When InSbTe<sub>4</sub> (C2/m, monoclinic) is calculated with DFT-PBEsol, the formation energy is -0.10 eV per atom.
When Gd<sub>2</sub>Si<sub>2</sub>O<sub>7</sub> (C2/m, monoclinic) is calculated with DFT-HSE06, the calculated band gap is 6.29 eV.